Simulation summary

Q: What does harmonic transition-state theory on optB88-vdW//rev-vdW-DF2 give for the reaction Ru(cymene)(tmm)* → Ru(cyclo[C(C(CH3)2)CHCHC(CH3)CHCH])(tmm)* + H* on Ru(0001) precovered with 7.5 NH per nm² (1.59 nm² cell, cymene: p-cymene, tmm: trimethylenemethane) (remark: the same calculation in rev-vdW-DF2 missed its lab check on clean surfaces' barriers; the layer has a lower arrangement that the search missed; any barrier to entering the layer is left out; may be too fast, as any rise to the separated fragments isn't counted)?
A: The log10 of the reactive sticking probability at 300 °C, assuming no blocking by the layer is -5.3.

Task: estimate the harmonic transition-state theory on RPBE//rev-vdW-DF2 result for H2O* → OH* + H* on acac-precovered Rh(111) (1.9 acac/nm²) (1.57 nm² cell, acac: acetylacetonate) (remark: any barrier to entering the layer is left out).
Answer: log10 of the reactive sticking probability at 300 °C, assuming no blocking by the layer -10.1